Computed values

Task: estimate the vdW-DF3-opt1 result for CuHg$_{2}$InSe$_{4}$ in Cm (remark: without LO-TO splitting).
Answer: top zone-centre optical mode 199 cm⁻¹

Task: estimate the GAM result for MgZnSi in F$\bar{4}$3m (on the lattice of MgZnGa) (remark: without LO-TO splitting).
Answer: top zone-centre optical mode 192 cm⁻¹